formula	case	theory	remark	result
disordered RuO2 layer on Ru(0001), with 3.8 OH per nm² (a model of ruthenium's native oxide), carrying the product of O-H* + MoOCl4 → O-MoOCl3* + HCl	reaction MoOCl3* + H2 → MoHCl3(OH)*, 1.57 nm² cell, gas at 10 Pa	transition-state theory on r²SCAN+rVV10	not checked against measurements; one patch of a glass that a learned potential made; the product can fall back, so it assumes a further step that takes 1 s; with estimated vibrations	log10 of the net rate per site in s⁻¹ at 150 °C, ignoring competing reactions -15.5; log10 of the net rate per site in s⁻¹ at 250 °C, ignoring competing reactions -14.8; log10 of the net rate per site in s⁻¹ at 350 °C, ignoring competing reactions -14.4; log10 of the net rate per site in s⁻¹ at 450 °C, ignoring competing reactions -14.0
(0001) surface of wurtzite CoO bearing 5.7 bridging OH groups per square nanometre, representing cobalt native oxide	reaction C4H12NOSi* + H* → C4H13NOSi at a full inhibitor layer of bis(dimethylamino)dimethylsilane (bound by SiMe2(NMe2)2 + H* → SiC4H12N* + C2H7N; 2.8 per nm²), lateral cell area: 1.40 nm²	rev-vdW-DF2//r²SCAN+rVV10	r2SCAN+rVV10 missed its lab check on layers' densities and losses; this method nearly closes the oxide's gap	reaction energy ΔE, products in the adsorbed state 1.08 eV; reaction energy ΔE, products fully separated 1.74 eV; desorption energy of the gaseous by-product 0.66 eV
bare Cu(110)	tricarbonyl(trimethylenemethane)ruthenium adsorbed on a full inhibitor layer of aniline (bound by aniline → C6H6N* + ½ H2; 3.7 per nm²), 1.08 nm² cell, gas at 10 Pa	transition-state theory on optB88-vdW//r²SCAN+rVV10	not checked against measurements; with estimated vibrations	log10 of the equilibrium fractional coverage by the intact molecule at 250 °C, ignoring reactions -7.2
bare W(110)	reaction Si(OH)(OtBu)3 → Si(OtBu)3* + OH* (Si(OH)(OtBu)3 = tris(tert-butoxy)(hydroxy)silane) at a full inhibitor layer of (dimethylamino)trimethylsilane (bound by SiMe3(NMe2) → SiC5H14N* + ½ H2; 2.0 per nm²), 1.48 nm² cell	r²SCAN+rVV10	an unconfirmed saddle; its electronic state is in doubt	q_Bader of the reacting W atom at the transition state 0.29 e; q_Bader of the reacting Si atom at the transition state 2.65 e; q_Bader of the reacting O atom at the transition state -1.20 e
bare TiN(100) slab	reaction AlHMe2 → C2H6Al* + H* (by C-H scission, on the surface's metal atoms; AlHMe2 = hydridodimethylaluminium) at a full inhibitor layer of butanethiol (bound by BuSH → C4H9S* + ½ H2; 5.6 per nm²), lateral cell area: 1.78 nm²	optB88-vdW//r²SCAN+rVV10	not checked against measurements; an unconfirmed saddle; its electronic state is in doubt; other bonds change too; the inhibitors move aside, over an unknown barrier; the reference layer relaxed to a lower form	E_a from the adsorbed state 2.19 eV
aminated monoclinic HfO2(001) with 3.8 × 10¹⁴ cm⁻² bridging NH2 and 3.8 × 10¹⁴ cm⁻² bridging OH	reaction [C6H5N]H* + HfCl4 → [C6H5N]HfCl3* + HCl at a full inhibitor layer of aniline (bound by aniline + NH2* → C6H6N* + NH3; 3.8 per nm²), less one molecule per cell,, lateral cell area: 1.06 nm²	rev-vdW-DF2//r²SCAN+rVV10	not checked against measurements; from a constrained structure, not a true saddle; the slab has a lower form; the true top may be higher	energy of the transition state with respect to the separated reactants -0.25 eV; E_a from the adsorbed state 1.24 eV
Si(100)-(2×1), with one NH2 and one H on each dimer, and every NH2 on the same side of the row	reaction Si-H* + Ru(EtCp)2 → Si-Ru(EtCp)* + EtCpH (Ru(EtCp)2 = bis(ethylcyclopentadienyl)ruthenium) at a full inhibitor layer of butanethiol (bound by BuSH + NH2* → C4H9S* + NH3; 3.4 per nm²), 1.18 nm² cell, gas at 10 Pa	transition-state theory on HSE06-D3(BJ)//r²SCAN+rVV10	not checked against measurements; with estimated vibrations	log10 of the net rate per site in s⁻¹ at 150 °C, ignoring competing reactions -27.6; log10 of the net rate per site in s⁻¹ at 250 °C, ignoring competing reactions -23.0; log10 of the net rate per site in s⁻¹ at 350 °C, ignoring competing reactions -19.8
bare Ru(0001) slab	bis(ethylcyclopentadienyl)ruthenium adsorbed on a full inhibitor layer of (dimethylamino)dimethyl(3,3,3-trifluoropropyl)silane (bound by SiMe2(C2H4CF3)(NMe2) → SiC7H15NF3* + ½ H2; 1.9 per nm²), less one molecule per cell,, lateral cell area: 1.57 nm²	transition-state theory on rev-vdW-DF2//r²SCAN+rVV10	not checked against measurements; with estimated vibrations	Arrhenius E_des for intact molecular desorption at 250 °C 1.63 eV; decadic logarithm of the molecular desorption rate constant in s⁻¹ at 150 °C -0.9; decadic logarithm of the molecular desorption rate constant in s⁻¹ at 250 °C 2.8; decadic logarithm of the molecular desorption rate constant in s⁻¹ at 350 °C 5.3
amorphous WO3 surface bearing 4.1 OH groups per square nanometer, a model of the native oxide on W metal	HfCl4 adsorbed on a full inhibitor layer of 3-hexyne (bound by hexyne + H* → C6H11*; 2.7 per nm²), lateral cell area: 1.46 nm²	transition-state theory on HSE06-D3(BJ)//r²SCAN+rVV10	not checked against measurements; one patch of a glass that a learned potential made; with estimated vibrations	Arrhenius E_des for intact molecular desorption at 250 °C 0.58 eV; decadic logarithm of the molecular desorption rate constant in s⁻¹ at 150 °C 10.9; decadic logarithm of the molecular desorption rate constant in s⁻¹ at 250 °C 12.3
amorphous Al2O3 film surface with an areal OH density of 7.2/nm²	reaction O-H* + MoCl5 → O-MoCl4* + HCl at a full inhibitor layer of phenylphosphonic acid (bound by PhPO3H2 + OH* → PC6H6O3* + H2O; 3.6 per nm²), lateral cell area: 1.11 nm²	HSE06-D3(BJ)//r²SCAN+rVV10	not checked against measurements; a higher saddle may lie on the way; one patch of a glass that a learned potential made; the slab has a lower form	energy of the transition state with respect to the separated reactants 2.74 eV; E_a from the adsorbed state 3.85 eV; shift of the transition-state energy by the inhibitor, inhibited less uninhibited surface, each at its best site 4.19 eV
α-cristobalite SiO2(101) with 4.9 single silanols per nm²	reaction O-[C3H9Si]* + MoCl5 → O-MoCl4* + [C3H9Si]Cl at a full inhibitor layer of (dimethylamino)trimethylsilane (bound by SiMe3(NMe2) + H* → SiC3H9* + C2H7N; 2.5 per nm²), 1.63 nm² cell	rev-vdW-DF2//r²SCAN+rVV10	not checked against measurements	energy change of reaction from isolated reactants to adsorbed products 0.37 eV; reaction energy between isolated reactants and isolated products 0.05 eV
native oxide of molybdenum, modeled as amorphous MoO3 with 4.1 OH per nm²	MoO2Cl2 adsorbed on a full inhibitor layer of bis(dimethylamino)dimethylsilane (bound by SiMe2(NMe2)2 + H* → SiC4H12N* + C2H7N; 2.0 per nm²), less one molecule per cell,, lateral cell area: 1.46 nm²	transition-state theory on rev-vdW-DF2//r²SCAN+rVV10	not checked against measurements; one patch of a glass that a learned potential made; with estimated vibrations	decadic logarithm of the molecular desorption rate constant in s⁻¹ at 250 °C 12.3